Relaxed structures from a DFT study of the gas-phase ligand exchange MoO2(C2H5)Cl + Zn(C2H5)2 → MoO2(C2H5)2 + Zn(C2H5)Cl

They can include metastable forms and fragments. Learned potentials proposed many of the starting structures.

The products' complex (6 C, 1 Cl, 15 H, 1 Mo, 2 O and 1 Zn atoms, singlet), relaxed in ωB97X-D3(BJ):
26
pbc="F F F"
Mo 0.75 -1.271 -0.903
C -1.381 -1.49 -1.054
H -1.566 -2.36 -1.704
H -1.833 -0.606 -1.525
C -1.976 -1.729 0.336
H -1.482 -2.562 0.86
H -3.05 -1.973 0.267
H -1.889 -0.833 0.973
Cl -0.037 1.316 -0.676
O 1.152 -1.052 0.785
O 1.135 -2.822 -1.363
Zn 0.496 0.683 1.483
C 2.045 -0.348 -2.269
H 2.345 0.66 -1.962
H 2.915 -0.975 -2.497
C 0.952 -0.383 -3.323
H -0.015 -0.82 -2.936
H 1.203 -1.028 -4.176
H 0.649 0.616 -3.663
C 0.315 1.553 3.225
H 1.315 1.602 3.691
H -0.283 0.894 3.877
C -0.313 2.952 3.155
H 0.284 3.638 2.532
H -1.324 2.925 2.716
H -0.404 3.416 4.153

The products' complex (6 C, 1 Cl, 15 H, 1 Mo, 2 O and 1 Zn atoms, singlet), relaxed in ωB97X-V:
26
pbc="F F F"
Mo 0.68 -1.274 -0.874
C -1.438 -1.54 -1.144
H -1.571 -2.268 -1.964
H -1.908 -0.593 -1.451
C -2.068 -2.078 0.145
H -1.556 -2.984 0.509
H -3.127 -2.344 -0.021
H -2.04 -1.332 0.957
Cl -0.144 1.422 -0.702
O 0.953 -0.945 0.817
O 1.117 -2.839 -1.218
Zn 0.414 0.888 1.458
C 2.033 -0.352 -2.188
H 2.316 0.662 -1.878
H 2.916 -0.974 -2.385
C 0.975 -0.397 -3.278
H -0.016 -0.803 -2.906
H 1.237 -1.07 -4.106
H 0.695 0.597 -3.654
C 0.41 1.725 3.229
H 1.451 1.729 3.601
H -0.142 1.057 3.915
C -0.178 3.143 3.276
H 0.376 3.84 2.623
H -1.23 3.164 2.942
H -0.154 3.566 4.296

The reactants' complex (6 C, 1 Cl, 15 H, 1 Mo, 2 O and 1 Zn atoms, singlet), relaxed in ωB97X-D3(BJ):
26
pbc="F F F"
Mo -0.012 -0.592 -1.575
C -1.8 -1.561 -1.136
H -2.273 -0.939 -0.355
H -2.397 -1.463 -2.062
C -1.659 -3.018 -0.698
H -1.174 -3.624 -1.478
H -2.647 -3.461 -0.491
H -1.056 -3.099 0.218
Cl -0.372 1.543 -2.214
O 0.661 -1.524 -2.776
O 0.927 -0.732 -0.196
Zn 0.646 1.659 0.857
C 2.431 2.325 0.407
H 3.044 2.312 1.327
H 2.34 3.393 0.136
C 3.167 1.569 -0.709
H 3.319 0.508 -0.453
H 2.608 1.594 -1.661
H 4.163 1.998 -0.92
C -1.185 1.195 1.413
H -1.832 1.098 0.521
H -1.602 2.065 1.952
C -1.305 -0.059 2.293
H -0.899 -0.955 1.795
H -2.351 -0.285 2.57
H -0.743 0.052 3.235
